* bare ruthenium(0001), reaction MoO2Cl2 → MoO2Cl* + Cl* at a full inhibitor layer of 3-hexyne (bound by hexyne → C6H9* + ½ H2; 3.2 per nm²), less one molecule per cell,, surface cell area 1.57 nm²: rev-vdW-DF2//r2SCAN+rVV10 (remark: not checked against measurements; the top may be a constrained point on the way into the layer) transition-state energy referenced to the reactants at infinite separation -0.30 eV